First-principles data

At the r2SCAN level, Ti3Ga2N in P4132 shows an unsigned quadrupole coupling constant (QCC) of Ga of 24.4 MHz, a highest ν_NQR(Ga) of 12.2 MHz, a Vzz(N) of -0.18 ×10²¹ V/m², a N-site field-gradient asymmetry parameter of 0.00, an unsigned quadrupole coupling constant (QCC) of N of 0.087 MHz and a highest ν_NQR(N) of 0.066 MHz.

According to r2SCAN+rVV10, NaZnSbS3 in P21/m has an unsigned quadrupole coupling constant (QCC) of Zn of 6.97 MHz, a highest ν_NQR(Zn) of 2.08 MHz, a Vzz(Sb) of -24.2 ×10²¹ V/m², a Sb-site field-gradient asymmetry parameter of 0.10, an unsigned quadrupole coupling constant (QCC) of Sb of 317 MHz and a highest ν_NQR(Sb) of 95.0 MHz.